Relaxed structures from a DFT study of a recoiling Al atom in AlF3; α-AlF3 structure, bonded to 6 F, 176-atom cell at 0 K, 38° from pointing at a bonded neighbour, on a line that passes 1.0 Å from the F atom 3.4 Å ahead

They can include metastable forms, forms that only their symmetry keeps from distorting, and reference structures, such as a clean host or a free molecule. Many lattices were held, and may come from another functional. Learned potentials proposed many of the starting structures, and made any amorphous part.

A supercell after a recoil (44 Al and 132 F atoms), relaxed in r2SCAN:
176
Lattice="-7.2661 9.7886 4.1584 -4.8441 -11.1869 4.1584 2.422 4.1951 12.4751" pbc="T T T"
F -0.849 -1.155 1.086
Al -2.275 -1.411 2.148
F -1.789 -0.015 3.137
F -3.683 1.708 3.066
F -1.263 2.456 3.139
F -4.281 4.153 3.123
F -3.68 -6.687 3.191
F -1.293 -2.529 3.168
F -3.7 -1.726 3.197
Al -2.277 1.394 4.149
Al -4.702 -2.84 4.199
Al -4.708 5.543 4.182
F -3.379 0.352 5.043
F -5.141 -9.845 5.231
F -5.678 -7.362 5.211
F -5.682 -3.95 5.213
F -3.272 -3.173 5.24
F -5.202 -1.442 5.199
F -5.776 1.045 5.234
F -0.884 1.032 5.243
F -7.622 2.783 5.158
F -2.742 2.766 5.208
F -5.698 4.432 5.207
F -3.272 5.234 5.218
F -5.2 6.899 5.245
F -2.648 -5.671 5.272
F -8.094 5.317 5.279
Al -4.678 -8.443 6.245
Al -4.709 -0.02 6.2
Al 0.169 -0.027 6.239
Al -7.115 -4.27 6.261
Al -2.28 -4.239 6.286
Al -2.275 4.146 6.261
Al -7.121 4.152 6.257
F -3.464 -0.99 6.954
F -8.467 -1.145 7.226
F -4.239 1.383 7.235
F -4.239 -7.048 7.266
F -6.134 -5.373 7.284
F -8.568 -4.567 7.29
F -3.697 -4.593 7.301
F -6.637 -2.896 7.291
F -1.822 -2.854 7.327
F -9.082 1.34 7.288
F 0.627 1.369 7.279
F -1.292 3.04 7.304
F -6.14 3.051 7.285
F -8.54 3.825 7.302
F -3.722 3.851 7.3
F -6.665 5.529 7.333
F -1.811 5.507 7.314
F -3.685 7.241 7.285
F -6.112 8.007 7.339
F -6.002 -0.441 7.374
F -1.152 -0.377 7.374
Al -4.702 -5.674 8.337
Al -2.316 -1.399 8.265
Al -9.509 2.73 8.346
Al -4.689 2.74 8.318
Al 0.16 2.757 8.335
Al -11.963 -1.469 8.361
Al -7.088 -1.532 8.358
Al -7.121 6.936 8.358
F -3.773 -2.02 8.949
F -3.279 -6.082 9.336
F -8.227 -2.594 9.271
F -7.638 -0.092 9.31
F -2.627 0.035 9.31
F -5.658 1.585 9.307
F -5.698 -6.778 9.359
F -5.163 -4.32 9.385
F -10.568 -1.785 9.429
F -10.503 1.643 9.371
F -0.792 1.691 9.409
F -8.059 2.401 9.369
F -3.255 2.46 9.377
F -5.166 4.116 9.408
F -0.28 4.141 9.39
F -8.108 5.856 9.409
F -3.271 5.863 9.371
F -5.705 6.608 9.426
F -7.565 8.348 9.383
F -5.681 10.069 9.351
F -0.967 -1.872 9.462
F -5.904 -1.868 9.565
F -2.782 -3.703 9.954
Al -7.083 1.216 10.33
Al -4.403 -3.005 10.364
Al -9.543 -2.881 10.421
Al -2.25 1.37 10.41
Al -4.674 5.535 10.412
F -9.074 -1.463 11.438
F -4.117 -1.52 11.424
F -6.091 0.167 11.393
F -8.493 1.016 11.437
F -3.689 0.998 11.417
F -6.564 2.609 11.373
F -6.09 8.658 11.408
F -3.704 -7.354 11.453
F -6.065 -3.215 11.482
F -10.943 0.276 11.455
F -1.253 0.274 11.466
F -1.827 2.743 11.484
F -3.713 4.443 11.46
F 1.117 4.42 11.514
F -8.487 4.495 11.537
F -6.138 5.206 11.527
F -1.279 5.214 11.486
F -4.277 6.912 11.5
F -3.691 9.411 11.463
F -1.171 -3.105 11.655
F -3.899 -4.005 11.873
Al -7.034 3.925 12.34
Al -4.653 -0.135 12.438
Al -7.061 -4.238 12.476
Al -9.503 -0.062 12.474
Al -2.271 4.149 12.512
Al -4.722 8.348 12.486
Al -2.306 -4.268 12.56
Al 0.156 0.061 12.57
F -7.564 -2.863 13.541
F -5.65 -1.162 13.518
F -8.074 -0.387 13.514
F -3.232 -0.372 13.525
F -9.88 1.343 13.53
F -5.125 1.329 13.473
F -3.274 3.062 13.536
F -5.719 3.833 13.517
F -2.75 5.551 13.525
F -5.856 7.258 13.503
F -0.876 7.282 13.502
F -5.656 12.231 13.523
F -5.706 -4.6 13.609
F -2.655 -2.858 13.635
F -0.801 -1.09 13.565
F -0.351 1.406 13.586
F -8.063 3.202 13.569
F -0.856 3.857 13.581
F -3.339 8.017 13.558
F -5.187 9.729 13.553
F -3.18 -5.414 13.669
Al -4.679 -5.662 14.606
Al -7.096 -1.469 14.556
Al -2.249 -1.431 14.601
Al -4.695 2.703 14.56
Al -9.539 2.762 14.591
Al -2.29 6.955 14.553
Al -4.698 11.147 14.581
Al -7.13 7.172 14.759
F -6.169 5.869 15.492
F -4.235 -4.254 15.639
F -6.109 -2.535 15.599
F -3.694 -1.736 15.633
F -6.666 -0.062 15.6
F -1.808 -0.02 15.618
F -3.703 1.643 15.598
F -8.528 1.677 15.601
F -6.125 2.405 15.59
F -4.295 4.145 15.578
F -9.106 4.155 15.64
F -3.73 6.614 15.597
F -3.734 10.042 15.617
F -4.225 12.533 15.62
F -6.55 8.485 15.684
F -6.134 10.914 15.656
Al -4.684 -2.843 16.645
Al -4.737 5.547 16.621
Al -7.111 1.325 16.655
F -5.733 4.477 17.632
F -5.15 -1.459 17.693
F -8.109 0.233 17.683
F -5.677 1.016 17.688
F -7.557 2.715 17.698
F -8.111 5.19 17.73
Al -7.11 4.115 18.744
F -8.516 3.794 19.815
